Calculations on the (11-20) surface of Mg2STe (R3m) (6.4 Å film) with DFT-HSE06 yield an average nearest-neighbor distance of 2.480 Å, a slab thickness between the outermost nuclei of 4.920 Å and a shortest interatomic distance of 2.359 Å.